DFT results

LAK on r2SCAN geometries predicts that Ge-substituted AlP (F-43m, 1.56% Ge occupancy on the P site, 3.8×10²⁰ cm⁻³) (periodic array of neutral dopants, at the undoped r2SCAN lattice, site symmetry 3m, no spin-orbit coupling) (remark: not checked against measurements; another form is close in energy, and other methods may prefer it; the valence band edge is ill-defined) has a calculated mean energy of the second-lowest minority-spin in-gap impurity band relative to the VBM of 0.92 eV, a calculated lower edge of the second-lowest minority-spin impurity band in the band gap relative to the VBM of 0.82 eV, a calculated maximum energy of the second-lowest minority-spin in-gap impurity band above the VBM of 1.06 eV, a filling of the second-lowest minority-spin dopant-induced band in the gap of 0.0 %, a localization on Ge of the next-to-lowest minority-spin impurity band in the gap of 38 % and a projection of the second-lowest minority-spin in-gap impurity band onto the atoms adjacent to Ge of 20 %.
TASK on r2SCAN geometries gives F-43m 3C-SiC with 1.56% Tl occupancy of the C site (7.6×10²⁰ cm⁻³) (periodic array of neutral dopants, at the undoped r2SCAN lattice, no spin-orbit coupling) (remark: not checked against measurements) a calculated mean energy of the second-lowest minority-spin in-gap impurity band relative to the VBM of 1.97 eV, a calculated lower edge of the second-lowest minority-spin impurity band in the band gap relative to the VBM of 1.79 eV, a calculated maximum energy of the second-lowest minority-spin in-gap impurity band above the VBM of 2.18 eV, a filling of the second-lowest minority-spin dopant-induced band in the gap of 50 %, a localization on Tl of the next-to-lowest minority-spin impurity band in the gap of 32 % and a projection of the second-lowest minority-spin in-gap impurity band onto the atoms adjacent to Tl of 24 %.
HSE06 on r2SCAN geometries gives 4H-SiC:Cd (P63mc, [Cd] = 3.0×10²¹ cm⁻³, 6.25% of Si sites) (periodic array of neutral dopants, site beside 4 C (hexagonal), at the undoped r2SCAN lattice, site symmetry 3m, no spin-orbit coupling) (remark: not checked against measurements; another form is close in energy, and other methods may prefer it; the valence band edge is ill-defined) a calculated mean energy of the second-lowest minority-spin in-gap impurity band relative to the VBM of 1.15 eV, a calculated lower edge of the second-lowest minority-spin impurity band in the band gap relative to the VBM of 0.51 eV, a calculated maximum energy of the second-lowest minority-spin in-gap impurity band above the VBM of 1.51 eV, a filling of the second-lowest minority-spin dopant-induced band in the gap of 4 %, a localization on Cd of the next-to-lowest minority-spin impurity band in the gap of 22 % and a projection of the second-lowest minority-spin in-gap impurity band onto the atoms adjacent to Cd of 58 %.